formula  space group  system  method  remark  result
trigonal Ta2Nb2CN  P3m1, trigonal  -  r2SCAN+rVV10  -  N(E) within ~0.2 eV of EF 0.383 states/eV per atom
YIr2In  P63/mmc  -  DFT (LDA)  doubtful: the average over energy may be far from the value at the Fermi level itself, and can even change the other way  N(E) within ~0.2 eV of EF 1.030 states/eV per atom
Ti2InAl  P4/mmm  -1.6% biaxial strain in the (100) plane  DFT (PBEsol)  -  N(E) within ~0.2 eV of EF 0.848 states/eV per atom; mean Fermi velocity ⟨vF⟩ 3.005 10⁵ m/s; ΔE vs. the undeformed cell 6.452 meV atom⁻¹; avg. in-plane stress (+ = tension) -3.674 GPa
Nb6GaSn  Pm-3  -  DFT (r2SCAN)  -  N(E) within ~0.2 eV of EF 1.458 states/eV per atom
TaW2S4Se2  P3m1  +1.5% biaxial strain in the (0001) plane  DFT (LDA)  -  N(E) within ~0.2 eV of EF 0.288 states/eV per atom
AlRhH6  R-3m  -  MS0  -  N(E) within ~0.2 eV of EF 0.112 states/eV per atom
rhombohedral InGa2BSb4  R3m, rhombohedral  -  LAK  -  N(E) within ~0.2 eV of EF 0.055 states/eV per atom
rhombohedral In4BP2As3  R3m, rhombohedral  -  DFT (PBEsol)  -  N(E) within ~0.2 eV of EF 0.041 states/eV per atom